Computed values

Formula & Space group & Theory & Result \\
\hline
Ir7Ta & Fm-3m, #225 & r²SCAN & minimum Ir–Ir interatomic distance 2.74 Å; shortest Ta–Ir distance 2.74 Å \\
LaAlIrO6 & P-31c & r²SCAN & shortest Al–O distance 1.90 Å; shortest Ir–O distance 1.93 Å; shortest La–O distance 2.44 Å \\